Simulation summary

When N on Ge's site next to interstitial O in diamond-cubic Ge (space group Fd-3m) (in its lowest form at each charge) is calculated with HSE06 hybrid DFT, the formation enthalpy change ΔHf of the defect (q = -1, EF = E_VBM) at -1.5% hydrostatic volumetric strain is -52 meV, the formation enthalpy change ΔHf of the defect (q = -1, EF = E_VBM) at +1.5% hydrostatic volumetric strain is 43 meV, the change in defect formation energy at -2% biaxial strain in the (001) plane, most favorable orientation, charge state -1, Fermi level at the VBM is -236 meV, the change in defect formation energy at +2% biaxial strain in the (001) plane, most favorable orientation, charge state -1, Fermi level at the VBM is -140 meV, the strain-induced shift in formation energy for the lowest-energy defect orientation, uniaxial stress along [110], -1% strain, q = -1, EF = E_VBM is -199 meV and the strain-induced shift in formation energy for the lowest-energy defect orientation, uniaxial stress along [110], +1% strain, q = -1, EF = E_VBM is -138 meV.
When N_O-H_i in zircon-type hafnium silicate (charge +1, spin 1/2, about C1 symmetry, nucleus: N with 1 H at 1.03 Å, 1 Si at 1.75 Å and 2 Hf at 2.23 to 2.69 Å, part of the defect and with the most spin) is calculated with r2SCAN on HSE06 geometries (remark: this charge is never the stable one), the ¹⁴N quadrupole coupling constant e²qQ/h is 4.29 MHz and the spin density integrated over the atom's Voronoi cell is 0.703 electrons.
We ran RPBE on rescaled r2SCAN geometries on oxygen trapped by the silicon vacancy in RuSi (ruthenium monosilicide) (space group Pm-3m, No. 221) (O in 1-fold Si coordination) (remark: not checked against measurements) and found that its vacancy trapping energy of interstitial oxygen neglecting zero-point energy (positive when trapping is favorable) is 0.99 eV and its O–vacancy binding energy (relative to interstitial O, positive for attraction, with r2SCAN ZPE correction) is 0.97 eV.
We ran RPBE//rev-vdW-DF2 on the reaction AlH(CH3)2Br* → AlH(CH3)2* + Br* on Al/Sc-terminated Al3Sc(111) (remark: this method puts whole depositions too far uphill) and found that its energy change of the surface reaction, each species adsorbed on its own is -0.11 eV.
When Na on Hf's site in monoclinic HfO2 (space group P21/c) (net spin 0 μB at charge -1 and 1 μB at charge -2) is calculated with r2SCAN meta-GGA (remark: one charge is never the lowest (negative U)), the offset ΔQ of the potential energy curve minima for charge states -1 and -2 is 7.09 amu^½ Å and the max. atomic displacement, -1/-2 is 1.50 Å.
We ran r2SCAN+rVV10//rev-vdW-DF2 on CH3C(O)NCH2(ads) on Ru(0001) (remark: the same calculation in rev-vdW-DF2 missed its lab check) and found that its adsorption energy ΔE_ads (exothermic negative) is -3.27 eV and its ΔE_form (ref. CH4(g), NH3(g), H2O(g), H2(g)) is 2.31 eV.
We ran a collision-limit estimate on ωB97M(2)//PBE0-D3(BJ) on the gas-phase reaction InF3(thf) → InF3 + THF (thf: tetrahydrofuran) (remark: not checked against measurements) and found that its upper limit of log10 k∞ (k∞ in s⁻¹) at 200 °C is 3.5, its upper limit of log10 k∞ (k∞ in s⁻¹) at 300 °C is 5.9 and its upper limit of log10 k∞ (k∞ in s⁻¹) at 400 °C is 7.7.
When the attack of two HF molecules in water that cleaves the Ta–O bond of TaO(OH)2-OTaO(OH)2 (a molecular model of Ta2O5) (with 3 extra waters treated explicitly, 1 mol L⁻¹ preassembled etchant, metal first coordinates the incoming group) is calculated with PBE0-D3(BJ)/SMD//B3LYP-D4 (remark: this method missed its lab check; includes the metal's uptake of water; the metal may hold too few waters; forms with a further bridge, which can be much lower, were left out), the free energy of TS4 (2 hydrogen transfers) relative to the isolated reactants at 25 °C is -72.9 kJ mol⁻¹, the Gibbs energy of the fourth intermediate relative to the separated reactants (with the bond whole and a new group other than water on the metal, 25 °C) is -115.8 kJ/mol, the G_rel of the fifth TS (2 H transfers) at 25 °C, referenced to the free reactants is -72.9 kJ mol⁻¹, the Gibbs energy of the fifth intermediate relative to the separated reactants (with the bond whole and a new group other than water on the metal, 25 °C) is -82.2 kJ/mol and the Gibbs free energy change from the separated reactants to the product complex at 25 °C is -109.7 kJ mol⁻¹.
When Ru2Si (space group Pnma, No. 62) (0.2 at% Si above stoichiometry) is calculated with RPBE + transition-state theory with r2SCAN vibrations (remark: the same calculation in r2SCAN missed its lab check on diffusion in compounds; a lower path may exist), the activation energy for net-transport (non-tracer) diffusion of whole formula units along the a axis at 300 °C is 2.71 eV, the log10 Da of whole formula units (Da in cm²/s, net transport along a, not tracer) at 100 °C is -39.0, the log10 Da of whole formula units (Da in cm²/s, net transport along a, not tracer) at 300 °C is -26.2 and the log10 Da of whole formula units (Da in cm²/s, net transport along a, not tracer) at 400 °C is -22.7.
When Sr3Au2 (space group R-3, No. 148) (DFT-r2SCAN optimised crystal structure) is calculated with r2SCAN + SOC, the ρ₀λ product along a (constant mean free path approximation) is 53.5 ×10⁻¹⁶ Ω m², the resistivity–mean free path product for transport along c, constant-λ approximation is 34.7 ×10⁻¹⁶ Ω m² and the constant-mean-free-path ρλ (harmonic mean over the three principal axes) is 45.3 ×10⁻¹⁶ Ω m².
When a Hf atom (in Cl3Hf; bonded to 3 Cl, and to Si of the surface) of the adsorbed product of the step Si-H* + HfCl4 → Si-HfCl3* + HCl on fully H-covered Si(110) (one terminal H per top Si) (coverage 0.80 × 10¹⁴ cm⁻²) is calculated with r2SCAN ΔSCF on r2SCAN+rVV10 geometries (remark: its lab check passed, but had no case like this; its calibration, in a metal, may not carry over; the product may have lower forms; less sure, as electrons probably drifted into a level that the hole pulls down; less sure for a transition metal in a compound), the BE(Hf 4f7/2) relative to E_vac of the surface prior to adsorption (single-line experimental calibration) is 21.70 eV.
We ran transition-state theory with Eckart tunneling on PBE0-D3(BJ)//ωB97X-D3(BJ) on the gas-phase ligand exchange Pt(MeCp)(CH3)3 + SiH2Cl2 → PtH(MeCp)(CH3)2 + SiHCl2CH3 (remark: not checked against measurements; part of the path wasn't followed, so the barrier may be higher) and found that its log10 k at 100 °C (high-pressure limit, k in cm³ molecule⁻¹ s⁻¹) is -35.0, its log10 k at 200 °C (high-pressure limit, k in cm³ molecule⁻¹ s⁻¹) is -31.0, its log10 k at 300 °C (high-pressure limit, k in cm³ molecule⁻¹ s⁻¹) is -28.4 and its log10 k at 400 °C (high-pressure limit, k in cm³ molecule⁻¹ s⁻¹) is -26.5.
We ran r2SCAN+rVV10 on Zn-doped zincblende Al0.75Sc0.25N (18.8% cation substitution) with charge-compensating vacancies on 6.25% of the N sites (fully relaxed, single Al27Sc12Zn9N45 SQS) and found that its ECN(N) is 3.8 and its average bond distance of N to its bonded neighbors is 1.939 Å.
When the etch step *MoO2Cl + *Cl → MoO2Cl2(g) (the Mo is an adatom, and takes Cl from the terrace) on Cl-covered Mo(110) (0.9 Cl atoms per nm² on the terrace) (surface unit cell of 1.12 nm²) is calculated with RPBE//r2SCAN+rVV10 (remark: not checked against measurements), the ΔE_rxn (to separated products) is 3.35 eV, the ΔE to the adsorbed final state, prior to desorption is 0.73 eV, the energy to desorb the gaseous product is 2.62 eV, the ΔEr to the lowest-energy adsorbed product found is 0.49 eV and the ΔE_des of the volatile product from its most stable adsorbed configuration located is 2.86 eV.
We ran r2SCAN+rVV10 on the reaction H(g) + H* → H2(g) (abstraction by a radical) at a surface C atom on H-terminated 4H-SiC(000-1) (surface cell area 0.98 nm²) (remark: not checked against measurements) and found that its adsorption energy before reaction (negative if bound) is -0.08 eV, its reaction energy ΔE, separated reactants → separated products is -0.27 eV, its reaction energy from separated reactants to adsorbed products, before desorption is -0.33 eV and its desorption energy of the volatile product is 0.06 eV.
We ran r2SCAN-D4/SMD//B3LYP-D4 on the aqueous cleavage of the In-O bond of In(OH)2(H2O)-OZn(OH)(H2O)2 (a cluster model of an oxide of In, Ga, Zn or Sn, such as IGZO or ITO) by water (3 further explicit waters, in pure water, hydrolysis) (remark: this method missed its lab check; the metal has fewer neighbors than in many solids, so may react far more easily than its film; the metal may hold too few waters; ωB97M-V's barriers on metals are below measured ones; forms with a further bridge, which can be much lower, were left out) and found that its Gibbs energy of activation at 25 °C taken as the largest increase from the reactants or any preceding minimum is 42.4 kJ mol⁻¹ and its decadic logarithm of the Eyring–Polanyi rate per bond in s⁻¹ at 25 °C in neat water is 5.4.